Q: What does rev-vdW-DF2 give for the band of the Si-O stretch of OH bonded to Si (mixed with the motion of the slab's own bonds; bend of OH bonded to Si; the lower in wavenumber of 2 such; one mode per cell) at the reacting site before the step Zn-O-H* + Hf(NMe2)4 → Zn-O-Hf(NMe2)3* + HNMe2 (earlier: ZnMe2 binds at O-H and loses Me as CH4, then H2O replaces the grafted group's Me with OH, releasing CH4) on α-cristobalite SiO<sub>2</sub>(101) surface with 4.9 single silanol groups per nm² (cell area 1.6 nm²) (remark: not checked against measurements)?
A: The IR intensity per cell with the field normal to the surface is 65 km/mol.

Q: What does PBEsol give for the band of the Si-N stretch of NH2 bonded to Hf and Si (3 modes per cell) at the reacting site before the step N-H* + N-Hf(NH2)3* → (N)2Hf(NH2)2* + NH3 (earlier: HfCl4 binds at N-H and loses Cl as HCl, then NH3 replaces the grafted group's Cl with NH2, releasing HCl (three times)) on β-phase Si<sub>3</sub>N<sub>4</sub> (0001) surface with areal densities of 6.0 NH<sub>2</sub>/nm² and 6.0 NH/nm² (cell area 1.5 nm²) (remark: not checked against measurements)?
A: The IR intensity per cell with the field normal to the surface is 13 km/mol.

Q: What does PBEsol give for the band of the antisymmetric N-C stretch of CH3 bonded to N (the lower in wavenumber of 2 such; one mode per cell) at the reacting site after the step SiMe2(NMe2)2 → SiMe2(NMe2)* + NMe2* on bare α-Al2O3(0001) (1.4 nm² cell) (remark: not checked against measurements; other bonds also changed, which the equation doesn't show; the product may have lower forms; rough, from few k-points)?
A: The infrared intensity per cell, sum of the two in-plane polarizations is 21 km/mol.

Task: estimate the r2SCAN+rVV10 result for the band of the bend of GeH bonded to Ge and two Si (the lower in wavenumber of 2 such; one mode per cell) at the reacting site after the step H2O(g) → OH* + H* (at the two atoms of one dimer (bare Ge and bare Ge)) on Si(001)-(2×1) slab with the remaining surface sites passivated by hydrogen (cell area 2.4 nm²) (remark: not checked against measurements; the product may have lower forms).
Answer: IR intensity per cell with the field normal to the surface 0.5 km/mol

Task: estimate the PBEsol result for the band of the O-H stretch of OH bonded to Ga (the higher in wavenumber of 2 such; one mode per cell) at the reacting site after the step O-GaMe2* + H2O → O-GaMe(OH)* + CH4 (earlier: GaMe3 binds at O-H and loses Me as CH4) on amorphous InGaZnO<sub>4</sub> surface with 6.9 OH groups per nm² (cell area 1.2 nm²) (remark: not checked against measurements; one small patch, and a learned potential made the glass; the product may have lower forms; rough, from few k-points).
Answer: infrared intensity per cell, sum of the two in-plane polarizations 47 km/mol

Task: estimate the PBEsol result for the band of the rock of CH2 bonded to C and Ru (mixed with the bend of CH bonded to two C, Pt and Ru; twist of CH2 bonded to C and Ru; the higher in wavenumber of 2 such; one mode per cell) at the reacting site after the step Pt(MeCp)Me3 → C9H15Pt* + H* (Pt(MeCp)Me3 dissociates at a C-H bond of the ring's methyl) on pristine Ru(0001) slab (cell area 1.0 nm²) (remark: not checked against measurements; the product may have lower forms).
Answer: IR intensity per cell with the field normal to the surface 0.0 km/mol